Simulation summary

r²SCAN+rVV10 gives tetragonal HgCu$_2$SiS$_4$ (I$\bar{4}$2m, No. 121) a LTC in the direction of easiest heat flow at room temperature from the phonon Boltzmann equation at the r2SCAN level of 1.86 W m⁻¹ K⁻¹.